With RPBE//rev-vdW-DF2, we obtain for the surface reaction CHCCHCCH* + O* ⟶ CHCCHCC* + OH* on the Ru(0001) slab an activation energy relative to the separately adsorbed reactants of 1.82 eV.

Calculations on the reaction BI* + H* → HI* + B* on Mo(321) with r²SCAN+rVV10//rev-vdW-DF2 (remark: the same calculation in rev-vdW-DF2 missed its lab check; only an estimate, as no saddle converged; the top lies below the separated reactants or products) yield an activation energy relative to the separately adsorbed reactants of 0.37 eV.

With rev-vdW-DF2, we obtain for the surface reaction CCHCHCCHCHCH<sub>2</sub>CO* + O* ⟶ CCHCHCCHCHCHCO* + OH* on the Rh(211) slab (remark: this method missed its lab check) an activation energy relative to the separately adsorbed reactants of 1.42 eV.

With optB88-vdW//rev-vdW-DF2, we obtain for MoI<sub>2</sub>_ads + H_ads → MoI_ads + HI_ads on the Si termination of hexagonal MoSi<sub>2</sub>(10-11) (remark: the same calculation in rev-vdW-DF2 missed its lab check; the saddle is only one stage's, and another may be higher; DFT didn't follow the whole path) an activation energy relative to the separately adsorbed reactants of 1.48 eV.

With optB88-vdW//rev-vdW-DF2, we obtain for the surface reaction CH<sub>3</sub>CH* + O* ⟶ CH<sub>2</sub>CH* + OH* on the Ir(111) slab (remark: the same calculation in rev-vdW-DF2 missed its lab check) an activation energy relative to the separately adsorbed reactants of 1.06 eV.

With optB88-vdW//rev-vdW-DF2, we obtain for the TiF<sub>4</sub> + SiCl<sub>3</sub> → TiF<sub>3</sub> + SiCl<sub>3</sub>F reaction with all species adsorbed on Si-terminated TiSi<sub>2</sub>(111) in the C54 structure (remark: the same calculation in rev-vdW-DF2 missed its lab check; a lower path, on which other bonds change too, may exist; further bonds break past the saddle) an activation energy relative to the separately adsorbed reactants of 1.28 eV.